First-principles data

Q: What does DFT-LDA give for Hf0.5Zr0.5O2:Yb (6.25 cat%) in the monoclinic P21/c phase with compensating V_O on 1.56% of sites (stress-free, Hf15Zr15Yb2O63 SQS supercell, one configuration) (remark: not checked against measurements)?
A: The shortest edge of the pseudocubic cell is 5.088 Å, the middle edge of the pseudocubic cell is 5.161 Å and the longest edge of the pseudocubic cell is 5.244 Å.

Q: What does r²SCAN+rVV10 give for Pca2₁ HfO2 (film constrained in plane to the (011) net of the polar phase, biaxially strained by +2%, in its own energetically favored orientation) (remark: not checked against measurements)?
A: The shortest edge of the pseudocubic cell is 5.025 Å, the middle edge of the pseudocubic cell is 5.063 Å and the longest edge of the pseudocubic cell is 5.336 Å.

Q: What does r2SCAN meta-GGA give for antipolar orthorhombic Pbca ZrO2 with a titanium cation fraction of 6.25% (coherent with the (111) plane of the polar phase at 0% biaxial strain, in its own most stable orientation, one SQS supercell (Zr30Ti2O64)) (remark: not checked against measurements)?
A: The shortest edge of the pseudocubic cell is 5.033 Å, the middle edge of the pseudocubic cell is 5.086 Å and the longest edge of the pseudocubic cell is 5.266 Å.

Task: estimate the r2SCAN meta-GGA result for Ca-doped tetragonal (P42/nmc) Hf0.5Zr0.5O2 with Ca on 3.12% of cation sites and compensating vacancies on 1.56% of O sites (coherent with the (111) plane of the polar phase at -3% biaxial strain, in its own most stable orientation, one SQS supercell (Zr16Hf15CaO63)) (remark: not checked against measurements; the tetragonal cell is distorted, and is tetragonal only on average).
Answer: shortest edge of the pseudocubic cell 5.133 Å, middle edge of the pseudocubic cell 5.143 Å and longest edge of the pseudocubic cell 5.282 Å

Task: estimate the DFT (PBEsol) result for monoclinic HfO2 (P21/c) in which yttrium takes 12.5% of the metal sites by successively filling neighboring metal planes normal to the polar phase's c axis and is compensated by vacancies at 3.12% of the oxygen positions (no applied stress or strain, modeled with a Hf28Y4O62 cell) (remark: not checked against measurements).
Answer: shortest edge of the pseudocubic cell 5.128 Å, middle edge of the pseudocubic cell 5.189 Å and longest edge of the pseudocubic cell 5.283 Å

Q: What does DFT-LDA give for P42/nmc Hf0.5Zr0.5O2 containing 1.56% uncompensated V_O per O site (coherent with the (001) plane of the polar phase at -2% biaxial strain, in its own most stable orientation, one SQS supercell (Hf16Zr16O63)) (remark: not checked against measurements)?
A: The shortest edge of the pseudocubic cell is 4.897 Å, the middle edge of the pseudocubic cell is 5.093 Å and the longest edge of the pseudocubic cell is 5.120 Å.

Q: What does HSE06 hybrid DFT give for tetragonal (P42/nmc) ZrO2 with Y on 12.5% of the cation sites and compensating vacancies on 3.12% of the O sites (stress-free, one quasi-random Zr28Y4O62 cell) (remark: not checked against measurements)?
A: The shortest edge of the pseudocubic cell is 5.122 Å, the middle edge of the pseudocubic cell is 5.123 Å and the longest edge of the pseudocubic cell is 5.152 Å.

Q: What does DFT (PBEsol) give for monoclinic (P21/c) ZrO2 (clamped to the polar phase's (001) plane at +1% biaxial strain, in its own lowest orientation) (remark: not checked against measurements)?
A: The shortest edge of the pseudocubic cell is 5.101 Å, the middle edge of the pseudocubic cell is 5.243 Å and the longest edge of the pseudocubic cell is 5.309 Å.

Task: estimate the DFT (PBEsol) result for Hf0.5Zr0.5O2, tetragonal, S.G. P42/nmc, 6.25% of cation sites occupied by Ce (coherent with the (111) plane of the polar phase at +2% biaxial strain, in its own most stable orientation, one SQS supercell (Hf15Zr15Ce2O64)) (remark: not checked against measurements; the tetragonal cell is distorted, and is tetragonal only on average).
Answer: shortest edge of the pseudocubic cell 5.096 Å, middle edge of the pseudocubic cell 5.131 Å and longest edge of the pseudocubic cell 5.236 Å

Task: estimate the DFT (PBEsol) result for HfO2:Sr (6.25 cat%) in the monoclinic P21/c phase with compensating V_O on 3.12% of sites (coherent with the (001) plane of the polar phase at +2% biaxial strain, in its own most stable orientation, one SQS supercell (Hf30Sr2O62)) (remark: not checked against measurements).
Answer: shortest edge of the pseudocubic cell 5.123 Å, middle edge of the pseudocubic cell 5.153 Å and longest edge of the pseudocubic cell 5.359 Å

Task: estimate the HSE06 hybrid DFT result for monoclinic (P21/c) HfO2 with Al on 6.25% of cation sites and F on 3.12% of anion sites (stress-free, Hf30Al2O62F2 SQS supercell, one configuration) (remark: not checked against measurements).
Answer: shortest edge of the pseudocubic cell 5.115 Å, middle edge of the pseudocubic cell 5.132 Å and longest edge of the pseudocubic cell 5.313 Å

Task: estimate the DFT-LDA result for Ba-substituted Pbca HfO2 (antipolar orthorhombic), Ba/(all cations) = 3.12%, compensating O vacancy site fraction = 1.56% (coherent with the (001) plane of the polar phase at +3% biaxial strain, in its own most stable orientation, one SQS supercell (Hf31BaO63)) (remark: not checked against measurements).
Answer: shortest edge of the pseudocubic cell 4.842 Å, middle edge of the pseudocubic cell 5.128 Å and longest edge of the pseudocubic cell 5.358 Å

Q: What does HSE06 hybrid DFT give for Hf0.5Zr0.5O2, tetragonal, S.G. P42/nmc, 6.25% of cation sites occupied by Si (stress-free, Hf15Zr15Si2O64 SQS supercell, one configuration) (remark: not checked against measurements; the tetragonal cell is distorted, and is tetragonal only on average)?
A: The shortest edge of the pseudocubic cell is 5.044 Å, the middle edge of the pseudocubic cell is 5.066 Å and the longest edge of the pseudocubic cell is 5.207 Å.

Task: estimate the DFT-LDA result for HfO2 in the tetragonal P42/nmc phase with 3.12% lutetium and 3.12% niobium substitution on the cation sublattice (stress-free, Hf30LuNbO64 SQS supercell, one configuration) (remark: not checked against measurements).
Answer: shortest edge of the pseudocubic cell 5.005 Å, middle edge of the pseudocubic cell 5.010 Å and longest edge of the pseudocubic cell 5.104 Å

Task: estimate the DFT (PBEsol) result for antipolar orthorhombic (Pbca) HfO2 with Sn on 18.8% of the cation sites (stress-free, one quasi-random Hf26Sn6O64 cell) (remark: not checked against measurements).
Answer: shortest edge of the pseudocubic cell 4.996 Å, middle edge of the pseudocubic cell 5.051 Å and longest edge of the pseudocubic cell 5.215 Å

Task: estimate the DFT (PBEsol) result for the P21/c monoclinic phase of ZrO2 with La dopants on 6.25% of cation sites and Ta co-dopants on 6.25% (coherent with the (001) plane of the polar phase at +2% biaxial strain, in its own most stable orientation, one SQS supercell (Zr28La2Ta2O64)) (remark: not checked against measurements).
Answer: shortest edge of the pseudocubic cell 5.174 Å, middle edge of the pseudocubic cell 5.188 Å and longest edge of the pseudocubic cell 5.382 Å

Task: estimate the DFT (PBEsol) result for tetragonal (P42/nmc) ZrO2 with Ba on 3.12% of the cation sites and compensating vacancies on 1.56% of the O sites (clamped to the polar phase's (111) plane at -1% biaxial strain, in its own lowest orientation, one quasi-random Zr31BaO63 cell) (remark: not checked against measurements).
Answer: shortest edge of the pseudocubic cell 5.089 Å, middle edge of the pseudocubic cell 5.093 Å and longest edge of the pseudocubic cell 5.197 Å

Task: estimate the r2SCAN meta-GGA result for Hf0.5Zr0.5O2:In (18.8 cat%) in the monoclinic P21/c phase with compensating V_O on 4.69% of sites (stress-free, Hf13Zr13In6O61 SQS supercell, one configuration) (remark: not checked against measurements).
Answer: shortest edge of the pseudocubic cell 5.179 Å, middle edge of the pseudocubic cell 5.190 Å and longest edge of the pseudocubic cell 5.328 Å

Task: estimate the DFT (PBEsol) result for monoclinic (P21/c) ZrO2 with Lu on 6.25% of the cation sites and compensating vacancies on 1.56% of the O sites (clamped to the polar phase's (111) plane at +2% biaxial strain, in its own lowest orientation, one quasi-random Zr30Lu2O63 cell) (remark: not checked against measurements).
Answer: shortest edge of the pseudocubic cell 4.975 Å, middle edge of the pseudocubic cell 5.134 Å and longest edge of the pseudocubic cell 5.338 Å

Task: estimate the r2SCAN meta-GGA result for HfO2:Mg (6.25 cat%) in the monoclinic P21/c phase with compensating V_O on 3.12% of sites (coherent with the (001) plane of the polar phase at 0% biaxial strain, in its own most stable orientation, one SQS supercell (Hf30Mg2O62)) (remark: not checked against measurements).
Answer: shortest edge of the pseudocubic cell 5.035 Å, middle edge of the pseudocubic cell 5.220 Å and longest edge of the pseudocubic cell 5.281 Å

Q: What does DFT (PBEsol) give for ZrO2:Al (Pca2₁, 6.25% cation-site substitution, 1.56% of O sites vacant for charge balance) (coherent with the (001) plane of the polar phase at +3% biaxial strain, in its own most stable orientation, one SQS supercell (Zr30Al2O63)) (remark: not checked against measurements)?
A: The shortest edge of the pseudocubic cell is 4.940 Å, the middle edge of the pseudocubic cell is 5.184 Å and the longest edge of the pseudocubic cell is 5.398 Å.

Task: estimate the HSE06 hybrid DFT result for m-phase Hf0.5Zr0.5O2 (P21/c), Sc dopant at 6.25% of cation sites, O vacancies at 1.56% (charge-compensating) and 3.12% (uncompensated) of O sites (stress-free, Hf15Zr15Sc2O61 SQS supercell, one configuration) (remark: not checked against measurements).
Answer: shortest edge of the pseudocubic cell 5.141 Å, middle edge of the pseudocubic cell 5.176 Å and longest edge of the pseudocubic cell 5.299 Å

Task: estimate the r²SCAN+rVV10 result for monoclinic (P21/c) ZrO2 with La on 12.5% of the cation sites and compensating vacancies on 3.12% of the O sites, with the dopants clustered on neighbouring sites (no applied stress or strain, modeled with a Zr28La4O62 cell) (remark: not checked against measurements; a more distorted form of the stress-free monoclinic phase is lower).
Answer: shortest edge of the pseudocubic cell 5.203 Å, middle edge of the pseudocubic cell 5.252 Å and longest edge of the pseudocubic cell 5.383 Å

Q: What does HSE06 hybrid DFT give for P42/nmc Hf0.5Zr0.5O2 containing 6.25 cation% Y, 3.12 cation% Ge and compensating vacancies on 1.56% of O sites (stress-free, Zr15Hf14Y2GeO63 SQS supercell, one configuration) (remark: not checked against measurements)?
A: The shortest edge of the pseudocubic cell is 5.086 Å, the middle edge of the pseudocubic cell is 5.086 Å and the longest edge of the pseudocubic cell is 5.164 Å.

Task: estimate the HSE06 hybrid DFT result for monoclinic (P21/c) ZrO2 with Zn on 9.38% of the cation sites and compensating vacancies on 4.69% of the O sites (stress-free, one quasi-random Zr29Zn3O61 cell) (remark: not checked against measurements).
Answer: shortest edge of the pseudocubic cell 5.156 Å, middle edge of the pseudocubic cell 5.157 Å and longest edge of the pseudocubic cell 5.311 Å

Q: What does DFT-LDA give for vacancy-compensated antipolar Pbca-Hf0.5Zr0.5O2 (3.12 cation% La, 3.12 cation% Ga, 1.56% of O sites vacant) (stress-free, Hf15Zr15LaGaO63 SQS supercell, one configuration) (remark: not checked against measurements)?
A: The shortest edge of the pseudocubic cell is 4.970 Å, the middle edge of the pseudocubic cell is 5.029 Å and the longest edge of the pseudocubic cell is 5.192 Å.

Q: What does DFT-LDA give for tetragonal (P42/nmc) HfO2 with Gd on 6.25% of the cation sites and compensating vacancies on 1.56% of the O sites (clamped to the polar phase's (111) plane at +2% biaxial strain, in its own lowest orientation, one quasi-random Hf30Gd2O63 cell) (remark: not checked against measurements; the tetragonal cell is distorted, and is tetragonal only on average)?
A: The shortest edge of the pseudocubic cell is 5.052 Å, the middle edge of the pseudocubic cell is 5.067 Å and the longest edge of the pseudocubic cell is 5.147 Å.

Q: What does DFT-LDA give for HfO2:Er (18.8 cat%) in the monoclinic P21/c phase with compensating V_O on 4.69% of sites (stress-free, Hf26Er6O61 SQS supercell, one configuration) (remark: not checked against measurements)?
A: The shortest edge of the pseudocubic cell is 5.120 Å, the middle edge of the pseudocubic cell is 5.153 Å and the longest edge of the pseudocubic cell is 5.255 Å.

Q: What does DFT (PBEsol) give for P42/nmc HfO2 containing 6.25 cation% Y, 3.12 cation% Si and compensating vacancies on 1.56% of O sites (stress-free, Hf29Y2SiO63 SQS supercell, one configuration) (remark: not checked against measurements)?
A: The shortest edge of the pseudocubic cell is 5.065 Å, the middle edge of the pseudocubic cell is 5.065 Å and the longest edge of the pseudocubic cell is 5.132 Å.

Q: What does DFT (PBEsol) give for Gd-doped tetragonal (P42/nmc) HfO2 with Gd on 12.5% of cation sites and compensating vacancies on 3.12% of O sites (coherent with the (111) plane of the polar phase at -2% biaxial strain, in its own most stable orientation, one SQS supercell (Hf28Gd4O62)) (remark: not checked against measurements; the tetragonal cell is distorted, and is tetragonal only on average)?
A: The shortest edge of the pseudocubic cell is 5.097 Å, the middle edge of the pseudocubic cell is 5.101 Å and the longest edge of the pseudocubic cell is 5.105 Å.

Q: What does r²SCAN+rVV10 give for monoclinic (P21/c) HfO2 with Te on 6.25% of the cation sites (stress-free, one quasi-random Hf30Te2O64 cell) (remark: not checked against measurements)?
A: The shortest edge of the pseudocubic cell is 5.117 Å, the middle edge of the pseudocubic cell is 5.184 Å and the longest edge of the pseudocubic cell is 5.301 Å.

Q: What does r2SCAN meta-GGA give for Al-doped tetragonal (P42/nmc) ZrO2 with Al on 18.8% of cation sites and compensating vacancies on 4.69% of O sites (stress-free, Zr26Al6O61 SQS supercell, one configuration) (remark: not checked against measurements; the tetragonal cell is distorted, and is tetragonal only on average)?
A: The shortest edge of the pseudocubic cell is 5.022 Å, the middle edge of the pseudocubic cell is 5.075 Å and the longest edge of the pseudocubic cell is 5.188 Å.